r2SCAN+rVV10 run on Rb2MgHF3 (Immm), (100) surface, 6.1 Å film finished: E_vac − E_VBM = 4.79 eV
rMS-RPBEl run on Si2CGe (C2), (100) surface, 6.9 Å film finished: E_vac − E_CBM = 4.33 eV
rVV10 run on W2Mo3S4Se6 (Cm) finished: calculated VBM–CBM gap = 0.83 eV
HSE06 run on Ti3Ru8Al5 (I4mm) finished: electronic density of states near the Fermi level (within about 0.4 eV) = 0.477 states/eV per atom